DFT results

Task: estimate the rev-vdW-DF2 result for a substitutional antimony impurity at the tellurium site ($\mathrm{Sb_{Te}}$) in B1 PbTe (1/16 substitution) (remark: doubtful).
Answer: substitution energy E$_{sub}$ 1.30 eV

Task: estimate the LDA result for a substitutional iodine impurity at the chlorine site ($\mathrm{I_{Cl}}$) in K$_3$BaSe$_2$Cl in P4/mmm, #123 (1/4 substitution) (remark: doubtful: it includes the strain energy of another functional's geometry).
Answer: substitution energy E$_{sub}$ 0.97 eV

Q: What does PBEsol give for a substitutional phosphorus impurity at the carbon site ($\mathrm{P_{C}}$) in Ti$_2$CN in R$\bar{3}$m, #166 (1/7 substitution)?
A: The substitution energy E$_{sub}$ is 1.61 eV.

Q: What does PBE give for S substituting for N (next to 3 Al and 1 Sc) in YScAl4N6 in Cm (1 in 18)?
A: The substitution energy E$_{sub}$ is 2.33 eV.

Task: estimate the PET-MAD-S 1.6 (machine-learned potential) result for a substitutional lead impurity at the aluminum site ($\mathrm{Pb_{Al}}$) in AlVC$_2$ in R3m, #160 (1/7 substitution).
Answer: substitution energy E$_{sub}$ 2.88 eV

Q: What does MACE-MPA-0 (machine-learned potential) give for C substituting for N (site 2 of 2) in beta-Si3N4 in P63/m (1 in 16)?
A: The substitution energy E$_{sub}$ is 2.80 eV.

Q: What does PBE+D3 give for As substituting for Te in MgZnTe2 in P-4m2 (1 in 16) (remark: doubtful: it includes the strain energy of another functional's geometry)?
A: The substitution energy E$_{sub}$ is 1.53 eV.

Task: estimate the LDA result for a substitutional selenium impurity at the phosphorus site ($\mathrm{Se_{P}}$) (next to 4 Al) in GaAl$_4$P$_5$ in I$\bar{4}$, #82 (1/15 substitution).
Answer: substitution energy E$_{sub}$ 0.49 eV

Q: What does r2SCAN+D4 give for a substitutional bromine impurity at the selenium site ($\mathrm{Br_{Se}}$) (next to 3 Bi) in a sheet of Bi$_3$SbSe$_3$Te$_3$ (1/6 substitution) (remark: doubtful: it includes the strain energy of another functional's geometry)?
A: The substitution energy E$_{sub}$ is 0.02 eV.

Task: estimate the PBEsol result for a substitutional germanium impurity at the aluminum site ($\mathrm{Ge_{Al}}$) in Zr$_6$AlSn in Pm$\bar{3}$, #200 (1/4 substitution).
Answer: substitution energy E$_{sub}$ -0.59 eV

Q: What does PBE give for a substitutional selenium impurity at the nitrogen site ($\mathrm{Se_{N}}$) in Ga$_4$PN$_3$ in P$\bar{4}$3m, #215 (1/12 substitution) (remark: doubtful: it includes the strain energy of another functional's geometry)?
A: The substitution energy E$_{sub}$ is -0.03 eV.

Q: What does PBE give for a substitutional phosphorus impurity at the carbon site ($\mathrm{P_{C}}$) in Si$_2$CGe in P3m1, #156 (1/9 substitution)?
A: The substitution energy E$_{sub}$ is -1.16 eV.

Task: estimate the r2SCAN+rVV10 result for a substitutional antimony impurity at the silicon site ($\mathrm{Sb_{Si}}$) (4-fold site) in Si$_3$Se$_2$O$_4$ in C2, #5 (1/9 substitution) (remark: doubtful: it includes the strain energy of another functional's geometry).
Answer: substitution energy E$_{sub}$ 3.05 eV

Task: estimate the MACE-MPA-0+D3(BJ) (machine-learned potential) result for Cu substituting for Zn in Be3ZnO3Se in Pm (1 in 4).
Answer: substitution energy E$_{sub}$ 0.78 eV

Task: estimate the PBEsol result for a substitutional arsenic impurity at the selenium site ($\mathrm{As_{Se}}$) (site 1 of 3) in Al$_2$Se$_3$ in Cc, #9 (1/18 substitution).
Answer: substitution energy E$_{sub}$ 1.93 eV

Task: estimate the PET-OMat-S (machine-learned potential) result for a substitutional zinc impurity at the gallium site ($\mathrm{Zn_{Ga}}$) in Ti$_2$Ga in P6$_3$/mmc, #194 (1/12 substitution).
Answer: substitution energy E$_{sub}$ 0.85 eV